Relaxed structures from a DFT study of Bi on As's site at the Ga core of the perfect 60° dislocation in GaAs (F-43m)

They can include metastable forms and reference structures, such as a clean host or a free molecule. Learned potentials proposed many of the starting structures, and made any amorphous part.

The defect in the dipole's cell (As287BiGa288), relaxed in r2SCAN:
576
Lattice="18.9511 -19.7375 -0.8986 22.6495 19.7375 0.508 0 0 16.0337" pbc="T T T"
As 24.817 -0.426 -0.201
As 23.01 -3.707 0.019
Ga 18.333 -2.879 0.003
Ga 25.315 -2.869 0.024
Ga 23.179 -6.172 0.146
As 16.098 -3.753 0.088
As 20.657 -16.859 0.208
Ga 23.035 -16.025 0.206
As 23.195 -13.558 0.236
As 25.608 -10.275 0.234
Ga 20.93 -9.452 0.224
As 20.873 -6.991 0.166
As 27.956 -6.922 0.213
Ga 16.269 -6.193 0.225
As 30.328 -3.435 0.212
Ga 16.137 -16.034 0.267
As 16.283 -13.58 0.323
Ga 25.557 -12.766 0.253
Ga 18.586 -12.74 0.265
As 18.626 -10.284 0.266
Ga 27.953 -9.44 0.274
Ga 30.297 -5.991 0.281
Ga 14.076 -9.476 0.384
As 14.014 -7.056 0.39
Ga 11.643 -3.021 0.419
As 11.136 -0.646 0.392
As 11.793 -10.283 0.507
Ga 32.872 -2.733 0.502
Ga 9.474 -6.374 0.619
As 7.161 -7.055 0.722
As 9.47 -3.992 0.745
As 40.439 -0.435 0.66
As 33.499 -0.308 0.732
Ga 35.922 0.453 0.695
As 36.473 2.873 0.83
Ga 5.172 -2.858 0.875
Ga 32.265 3.977 0.949
Ga 1.209 0.443 1.045
Bi 29.898 2.888 0.984
As 32.148 6.358 1.047
Ga 34.458 7.051 0.953
As 5.716 -0.443 1.072
Ga 8.142 0.328 1.067
As 8.826 2.742 1.139
Ga 27.551 7.071 1.24
Ga 29.814 10.274 1.158
Ga 11.356 3.45 1.267
As 11.315 6.003 1.253
Ga 13.649 6.925 1.33
As 13.655 9.447 1.28
As 27.52 9.492 1.253
Ga 22.97 10.282 1.349
Ga 25.33 13.589 1.337
Ga 25.437 3.747 1.406
As 18.4 6.153 1.41
As 25.302 6.19 1.35
Ga 20.705 6.984 1.403
As 20.666 9.445 1.376
Ga 15.999 10.274 1.351
As 23.026 12.739 1.379
As 16.062 12.763 1.357
Ga 18.423 13.559 1.398
As 25.504 16.041 1.418
As 14.441 -0.546 1.547
As 16.245 2.834 1.466
As 23.201 2.862 1.504
Ga 18.545 3.687 1.495
As 18.624 16.023 1.458
Ga 21 16.866 1.464
Ga 16.669 0.385 1.673
As 21.352 -0.441 1.762
As 28.225 -0.422 1.835
Ga 23.605 0.423 1.752
As 19.515 -3.718 2.03
Ga 21.789 -2.883 1.994
As 26.577 -3.689 2.074
Ga 14.929 -2.932 2.075
Ga 19.55 -16.022 2.22
Ga 22.043 -12.737 2.241
As 22.091 -10.273 2.231
Ga 24.419 -9.463 2.228
As 17.42 -7.015 2.229
As 24.377 -6.99 2.167
Ga 19.697 -6.173 2.163
Ga 26.702 -6.16 2.194
Ga 28.917 -2.821 2.151
As 17.216 -16.882 2.256
As 19.715 -13.564 2.261
Ga 15.186 -12.732 2.343
As 29.118 -10.317 2.298
Ga 17.485 -9.461 2.276
As 31.474 -6.885 2.316
Ga 30.305 0.623 2.317
As 15.201 -10.297 2.373
Ga 12.868 -6.269 2.412
As 12.747 -3.856 2.402
Ga 10.637 -9.529 2.534
Ga 33.852 -6.12 2.457
As 34.019 -3.634 2.506
As 10.611 -7.13 2.596
Ga 36.458 -2.859 2.569
As 36.988 -0.43 2.682
Ga 39.369 0.423 2.673
Ga 6.074 -6.211 2.75
Ga 8.461 -3.099 2.791
Ga 32.667 0.715 2.832
As 6.159 -3.78 2.853
Ga 35.487 3.779 2.87
As 35.544 6.205 2.938
As 2.279 -0.415 3.043
As 33.19 3.087 2.977
As 9.053 -0.732 3.094
Ga 4.658 0.435 3.074
As 5.213 2.863 3.106
Ga 7.658 3.619 3.138
Ga 30.994 7.094 3.075
As 30.962 9.5 3.136
Ga 28.705 3.867 3.2
As 7.762 6.112 3.163
As 28.714 6.283 3.214
Ga 10.14 6.891 3.236
As 12.664 2.704 3.31
As 24.109 9.457 3.345
Ga 12.486 10.321 3.264
Ga 26.391 10.306 3.272
As 26.424 12.741 3.324
Ga 13.141 0.232 3.428
As 26.546 2.89 3.44
Ga 14.982 3.636 3.426
As 14.875 6.123 3.358
As 21.875 6.161 3.413
Ga 17.201 6.968 3.4
Ga 24.153 7.008 3.362
As 17.176 9.446 3.364
Ga 19.505 10.266 3.38
As 19.57 12.731 3.398
Ga 21.9 13.566 3.393
Ga 24.435 16.891 3.437
As 19.756 2.858 3.524
Ga 22.029 3.705 3.494
As 22.099 16.024 3.458
As 17.891 -0.447 3.727
Ga 20.149 0.411 3.724
As 24.795 -0.447 3.805
Ga 27.013 0.476 3.772
As 23.004 -3.716 4.03
Ga 18.332 -2.881 4.012
Ga 25.308 -2.882 4.036
As 16.097 -3.756 4.097
As 20.658 -16.859 4.216
Ga 23.036 -16.026 4.214
As 23.195 -13.559 4.245
As 25.608 -10.276 4.243
Ga 20.928 -9.455 4.233
As 20.869 -6.996 4.176
As 27.956 -6.923 4.223
Ga 16.266 -6.196 4.233
Ga 23.175 -6.179 4.156
As 30.336 -3.439 4.216
Ga 16.148 -16.034 4.278
As 16.284 -13.58 4.333
Ga 25.558 -12.767 4.262
Ga 18.586 -12.741 4.273
As 18.625 -10.286 4.276
Ga 27.953 -9.441 4.285
Ga 30.299 -5.994 4.292
Ga 14.069 -9.483 4.392
As 14.01 -7.061 4.398
Ga 11.643 -3.022 4.427
As 11.136 -0.647 4.4
As 11.785 -10.293 4.515
Ga 32.892 -2.745 4.511
Ga 9.473 -6.375 4.627
As 7.161 -7.056 4.728
As 40.439 -0.435 4.67
Ga 35.971 0.44 4.717
As 9.47 -3.992 4.753
As 33.58 -0.339 4.781
Ga 5.172 -2.858 4.882
As 36.492 2.866 4.851
Ga 32.134 3.97 5.006
Ga 34.448 7.039 4.962
As 5.716 -0.442 5.08
Ga 8.143 0.328 5.075
Ga 1.21 0.444 5.053
As 8.826 2.742 5.147
As 32.132 6.356 5.06
As 29.899 3.107 5.157
Ga 27.56 7.069 5.233
Ga 29.813 10.273 5.163
Ga 11.356 3.45 5.275
As 11.314 6.003 5.261
Ga 13.649 6.925 5.338
As 13.655 9.447 5.288
As 27.519 9.491 5.257
Ga 25.33 13.59 5.344
Ga 25.414 3.738 5.433
As 18.399 6.153 5.418
As 25.308 6.184 5.359
Ga 20.704 6.984 5.412
As 20.665 9.445 5.384
Ga 15.999 10.273 5.359
Ga 22.97 10.283 5.356
As 23.026 12.739 5.386
As 16.062 12.762 5.366
Ga 18.423 13.559 5.406
As 25.504 16.041 5.426
As 16.245 2.834 5.474
As 23.184 2.856 5.523
Ga 18.546 3.687 5.503
As 18.625 16.023 5.467
Ga 21 16.867 5.473
As 14.441 -0.546 5.556
Ga 16.668 0.385 5.683
As 21.349 -0.444 5.773
As 28.272 -0.357 5.818
Ga 23.603 0.418 5.763
As 19.513 -3.719 6.039
Ga 21.787 -2.885 6.004
As 26.6 -3.657 6.083
Ga 14.93 -2.931 6.083
Ga 28.946 -2.771 6.147
Ga 30.283 0.895 6.061
Ga 19.555 -16.021 6.231
As 22.095 -10.268 6.239
Ga 24.425 -9.454 6.237
As 17.418 -7.015 6.238
As 24.387 -6.978 6.176
Ga 19.695 -6.173 6.172
Ga 26.714 -6.137 6.202
As 17.222 -16.882 6.268
As 19.718 -13.563 6.27
Ga 22.046 -12.733 6.25
As 29.118 -10.318 6.308
Ga 17.484 -9.461 6.285
As 31.475 -6.887 6.326
Ga 15.186 -12.73 6.351
As 15.2 -10.296 6.382
Ga 12.869 -6.267 6.42
As 12.748 -3.855 6.41
Ga 10.639 -9.525 6.543
Ga 33.854 -6.125 6.469
As 34.021 -3.642 6.524
As 10.613 -7.127 6.604
Ga 36.46 -2.864 6.582
As 37.008 -0.439 6.71
Ga 39.382 0.421 6.692
Ga 6.073 -6.21 6.757
Ga 8.461 -3.099 6.799
Ga 32.59 0.726 6.784
As 6.158 -3.779 6.861
Ga 35.474 3.788 6.863
As 35.544 6.21 6.946
As 33.182 3.084 6.972
As 9.052 -0.732 7.102
As 2.281 -0.414 7.052
Ga 4.659 0.436 7.082
As 5.215 2.863 7.114
Ga 7.66 3.619 7.146
Ga 30.993 7.113 7.088
As 30.963 9.514 7.147
Ga 28.755 3.905 7.164
As 7.763 6.112 7.172
As 28.713 6.312 7.224
Ga 10.14 6.891 7.245
As 12.663 2.704 7.318
Ga 12.486 10.32 7.273
Ga 26.39 10.306 7.276
As 26.424 12.742 7.33
Ga 13.141 0.233 7.437
As 26.59 2.917 7.433
Ga 14.98 3.637 7.433
As 14.874 6.124 7.366
As 21.875 6.162 7.421
Ga 17.2 6.968 7.408
Ga 24.155 7.009 7.365
As 17.176 9.446 7.372
As 24.108 9.458 7.352
Ga 19.504 10.266 7.388
As 19.57 12.731 7.406
Ga 21.899 13.567 7.4
Ga 24.435 16.893 7.445
As 19.75 2.858 7.535
Ga 22.021 3.705 7.507
As 22.1 16.024 7.466
As 17.891 -0.447 7.737
Ga 20.149 0.411 7.734
As 24.82 -0.43 7.807
Ga 27.041 0.504 7.765
As 23.013 -3.707 8.038
Ga 18.332 -2.881 8.021
Ga 25.318 -2.867 8.043
As 16.097 -3.756 8.106
As 20.665 -16.859 8.224
Ga 23.041 -16.024 8.223
Ga 20.93 -9.452 8.241
As 20.874 -6.991 8.183
As 27.958 -6.917 8.231
Ga 16.266 -6.196 8.242
Ga 23.18 -6.17 8.164
As 30.337 -3.43 8.221
Ga 16.138 -16.034 8.28
As 16.283 -13.58 8.34
As 23.197 -13.557 8.253
Ga 25.559 -12.764 8.271
Ga 18.587 -12.74 8.281
As 18.626 -10.284 8.283
As 25.61 -10.273 8.251
Ga 27.954 -9.437 8.293
Ga 30.299 -5.987 8.299
Ga 14.07 -9.482 8.401
As 14.011 -7.06 8.407
Ga 11.643 -3.021 8.435
As 11.136 -0.646 8.408
As 11.786 -10.291 8.524
Ga 32.881 -2.734 8.517
Ga 9.474 -6.373 8.635
As 7.161 -7.05 8.737
As 40.449 -0.439 8.684
Ga 35.928 0.446 8.71
As 9.47 -3.99 8.761
As 33.514 -0.314 8.753
As 36.475 2.869 8.846
Ga 5.172 -2.857 8.891
Ga 32.145 3.966 9.006
Ga 34.447 7.041 8.971
As 5.716 -0.441 9.089
Ga 8.142 0.328 9.084
Ga 1.217 0.443 9.066
As 29.911 3.096 9.125
As 32.133 6.355 9.066
As 8.826 2.743 9.156
Ga 27.556 7.081 9.244
Ga 29.812 10.281 9.173
Ga 11.356 3.451 9.284
As 11.315 6.003 9.27
Ga 13.649 6.925 9.347
As 13.655 9.447 9.298
As 27.518 9.5 9.264
Ga 25.329 13.594 9.349
Ga 25.435 3.746 9.428
As 18.397 6.155 9.425
As 25.308 6.192 9.366
Ga 20.702 6.986 9.418
As 20.664 9.447 9.392
Ga 16 10.272 9.369
Ga 22.968 10.285 9.362
As 23.025 12.741 9.394
As 16.064 12.759 9.377
Ga 18.425 13.556 9.416
As 25.503 16.045 9.433
As 16.239 2.834 9.481
As 23.2 2.863 9.522
Ga 18.537 3.688 9.509
As 18.627 16.018 9.479
Ga 21.003 16.864 9.483
As 14.44 -0.546 9.564
Ga 16.667 0.386 9.691
As 21.362 -0.438 9.779
As 28.274 -0.348 9.824
Ga 23.618 0.426 9.768
As 19.518 -3.715 10.047
Ga 21.793 -2.879 10.012
As 26.604 -3.651 10.092
Ga 14.929 -2.93 10.092
Ga 30.277 0.907 10.099
Ga 19.558 -16.02 10.233
As 22.097 -10.266 10.247
Ga 24.426 -9.45 10.245
As 17.422 -7.013 10.246
As 24.39 -6.973 10.184
Ga 19.699 -6.17 10.179
Ga 26.716 -6.131 10.211
Ga 28.95 -2.763 10.155
As 17.226 -16.883 10.264
As 19.719 -13.561 10.277
Ga 22.048 -12.731 10.258
As 29.119 -10.315 10.316
Ga 17.487 -9.458 10.293
As 31.475 -6.881 10.334
Ga 15.189 -12.728 10.358
As 15.203 -10.294 10.39
Ga 12.87 -6.266 10.429
As 12.748 -3.854 10.419
Ga 33.854 -6.12 10.475
As 34.018 -3.635 10.526
Ga 10.64 -9.523 10.551
As 10.613 -7.125 10.612
Ga 36.456 -2.861 10.586
As 36.986 -0.433 10.7
Ga 39.369 0.422 10.691
Ga 6.074 -6.208 10.767
Ga 8.462 -3.097 10.808
Ga 32.585 0.735 10.799
As 6.159 -3.777 10.87
Ga 35.478 3.791 10.869
As 33.185 3.09 10.979
As 35.547 6.213 10.953
As 9.053 -0.73 11.111
As 2.282 -0.415 11.065
Ga 4.66 0.436 11.094
As 5.214 2.864 11.125
Ga 28.759 3.906 11.121
Ga 30.995 7.117 11.091
Ga 7.659 3.62 11.156
As 7.763 6.113 11.181
As 28.715 6.314 11.225
As 30.964 9.518 11.154
As 12.663 2.705 11.327
Ga 10.14 6.892 11.254
Ga 12.486 10.323 11.281
Ga 26.385 10.32 11.279
As 26.422 12.752 11.336
Ga 13.141 0.233 11.446
As 26.593 2.924 11.437
Ga 14.981 3.637 11.444
As 14.875 6.124 11.375
As 21.872 6.164 11.426
Ga 17.201 6.968 11.417
Ga 24.15 7.015 11.37
As 17.177 9.446 11.382
As 24.107 9.463 11.358
Ga 19.506 10.265 11.398
As 19.571 12.73 11.417
Ga 21.9 13.566 11.41
As 19.745 2.858 11.536
Ga 22.013 3.708 11.499
As 22.1 16.023 11.478
Ga 24.436 16.89 11.456
As 17.894 -0.446 11.743
Ga 20.152 0.413 11.739
As 24.83 -0.423 11.819
Ga 27.051 0.513 11.779
As 23.017 -3.703 12.046
Ga 18.333 -2.88 12.028
As 16.098 -3.754 12.114
Ga 25.322 -2.862 12.053
As 20.657 -16.858 12.234
Ga 23.035 -16.024 12.232
Ga 20.932 -9.449 12.249
As 20.876 -6.988 12.192
As 27.958 -6.914 12.239
Ga 16.268 -6.194 12.25
Ga 23.182 -6.167 12.172
As 30.337 -3.425 12.231
Ga 16.156 -16.033 12.278
As 16.288 -13.578 12.346
As 23.196 -13.557 12.262
Ga 25.558 -12.764 12.279
Ga 18.59 -12.737 12.288
As 18.629 -10.282 12.291
As 25.609 -10.272 12.26
Ga 27.954 -9.435 12.301
Ga 30.299 -5.984 12.307
Ga 14.072 -9.479 12.409
As 14.012 -7.058 12.415
Ga 11.644 -3.02 12.444
As 11.136 -0.645 12.417
As 11.788 -10.288 12.532
Ga 32.88 -2.733 12.522
Ga 9.475 -6.371 12.644
As 7.162 -7.051 12.746
As 40.435 -0.435 12.69
Ga 35.929 0.443 12.713
As 9.47 -3.989 12.77
As 33.518 -0.316 12.756
As 36.504 2.863 12.835
Ga 5.173 -2.858 12.9
Ga 32.145 3.979 13.01
Ga 34.453 7.045 12.979
As 5.718 -0.443 13.099
Ga 8.143 0.328 13.093
Ga 1.208 0.444 13.073
As 29.907 3.111 13.087
As 32.137 6.364 13.07
As 8.827 2.742 13.165
Ga 27.547 7.105 13.234
Ga 29.815 10.28 13.182
Ga 11.356 3.451 13.293
As 11.315 6.003 13.278
As 13.656 9.448 13.305
As 27.514 9.518 13.264
Ga 25.393 3.752 13.412
As 18.399 6.154 13.435
As 25.303 6.198 13.368
Ga 13.649 6.925 13.356
Ga 20.704 6.985 13.428
As 20.666 9.446 13.402
Ga 16 10.275 13.377
Ga 22.97 10.284 13.373
As 23.027 12.739 13.404
As 16.062 12.763 13.384
Ga 18.423 13.559 13.424
Ga 25.331 13.59 13.363
As 25.505 16.041 13.444
As 16.245 2.835 13.491
As 23.171 2.859 13.517
Ga 18.545 3.688 13.519
As 18.622 16.024 13.486
Ga 20.998 16.866 13.492
As 14.442 -0.545 13.572
Ga 16.669 0.386 13.698
As 21.359 -0.439 13.786
As 28.293 -0.331 13.846
Ga 23.615 0.425 13.774
Ga 21.791 -2.88 14.018
As 19.517 -3.715 14.054
As 26.608 -3.645 14.1
Ga 14.93 -2.93 14.1
Ga 19.549 -16.02 14.246
As 24.391 -6.972 14.192
Ga 19.699 -6.169 14.187
Ga 26.717 -6.128 14.22
Ga 28.954 -2.753 14.169
Ga 30.257 0.974 14.214
As 17.214 -16.88 14.281
As 19.717 -13.562 14.286
Ga 22.046 -12.732 14.267
As 22.097 -10.266 14.256
As 29.118 -10.317 14.323
Ga 17.489 -9.456 14.3
Ga 24.426 -9.45 14.254
As 17.422 -7.011 14.254
As 31.474 -6.883 14.34
Ga 15.194 -12.723 14.365
As 15.206 -10.29 14.397
Ga 12.871 -6.265 14.437
As 12.748 -3.853 14.427
Ga 33.852 -6.117 14.484
As 34.011 -3.631 14.536
Ga 10.641 -9.522 14.559
As 10.614 -7.124 14.621
Ga 36.451 -2.859 14.597
As 36.976 -0.429 14.713
Ga 39.362 0.425 14.702
Ga 6.074 -6.211 14.776
Ga 8.461 -3.099 14.817
Ga 32.59 0.746 14.79
As 6.159 -3.78 14.879
As 33.248 3.089 14.944
Ga 35.525 3.796 14.851
Ga 28.649 3.993 14.964
As 35.555 6.217 14.959
As 9.053 -0.732 15.12
As 2.28 -0.415 15.069
Ga 4.658 0.435 15.1
As 5.213 2.863 15.132
Ga 31.005 7.11 15.1
Ga 7.658 3.62 15.163
As 7.763 6.112 15.189
As 28.702 6.365 15.225
As 30.967 9.513 15.164
As 12.664 2.704 15.335
Ga 10.14 6.891 15.262
Ga 12.486 10.322 15.289
Ga 26.39 10.306 15.298
As 26.548 2.923 15.411
As 14.875 6.124 15.383
As 21.875 6.162 15.437
Ga 17.202 6.968 15.426
Ga 24.153 7.011 15.381
As 17.177 9.446 15.39
As 24.108 9.459 15.37
Ga 19.506 10.266 15.406
As 19.57 12.731 15.424
As 26.424 12.741 15.35
Ga 21.9 13.566 15.419
Ga 13.141 0.233 15.454
As 19.754 2.859 15.55
Ga 14.982 3.637 15.452
Ga 22.026 3.706 15.518
As 22.099 16.023 15.484
Ga 24.435 16.891 15.463
Ga 20.152 0.412 15.747
As 17.893 -0.446 15.751
Ga 27.041 0.504 15.774
